Simulation summary

compound & symmetry & method & axial strain ε$_{a}$ (%) at a volume strain of 1% & axial strain ε$_{b}$ (%) at a volume strain of 1% & % change in c per 1% change in cell volume \\
\hline
Cr$_{4}$AlB$_{6}$ MAB phase & - & DFT (r2SCAN) & 0.28 & 0.31 & 0.41 \\
NiSeO4 & Cmcm & r2SCAN+U & 0.10 & 0.39 & 0.51 \\